Computed values

DFT (PBEsol) run on rhombohedral MgYSc4Se8 (R3m), neutral antisite Mg on the Se sublattice (Mg_{Se}) (next to 1 Mg and 3 Sc), 28-site supercell finished: mean density of states in a window of roughly ±0.4 eV centred on E_F = 0.587 states/eV per atom
r2SCAN meta-GGA run on triclinic Ni5Sb2 (P-1), Sn incorporated on the Sb sublattice (Sn_{Sb}) (10-fold site), 1/8 substitution finished: mean density of states in a window of roughly ±0.4 eV centred on E_F = 0.718 states/eV per atom
r2SCAN meta-GGA run on tetragonal Ca3Pd2Ag (P4/mmm) finished: mean density of states in a window of roughly ±0.4 eV centred on E_F = 0.382 states/eV per atom
v2-sregTM run on tetragonal Mg2FeO4 (I4_1/amd), neutral interstitial N atom (N_{i}), 28-site supercell finished: mean density of states in a window of roughly ±0.4 eV centred on E_F = 0.227 states/eV per atom, spin polarization ratio near the Fermi energy = 44.66 %, M_tot per cell = 18.6 Bohr magnetons, maximum local spin moment = 3.914 Bohr magnetons
DFT (PBEsol) run on tetragonal Hf2NbAl (P4/mmm) finished: mean density of states in a window of roughly ±0.4 eV centred on E_F = 1.003 states/eV per atom
OFR2 run on tetragonal BaNb7O9 (P4/mmm) finished: mean density of states in a window of roughly ±0.4 eV centred on E_F = 0.278 states/eV per atom
r²SCAN+rVV10 run on tetragonal NiAg2Cu4 (I4mm), neutral Ni vacancy (V_{Ni}), 35-site supercell finished: mean density of states in a window of roughly ±0.4 eV centred on E_F = 0.402 states/eV per atom
r2SCAN meta-GGA run on triclinic V2AlGa2 (P1) finished: mean density of states in a window of roughly ±0.4 eV centred on E_F = 0.425 states/eV per atom